Simulation summary

Li2Ca5Sc4O10 (R-3m, #166)
functional: r²SCAN
heat of formation: -2.96 eV per atom

K4ZnSeS2 (P-1)
functional: HSE
heat of formation: -1.15 eV per atom

KHoS2 (R-3m)
functional: r2SCAN+rVV10
heat of formation: -2.21 eV per atom

Pt2SnO6 (C2/m, #12)
functional: HSE
heat of formation: -0.84 eV per atom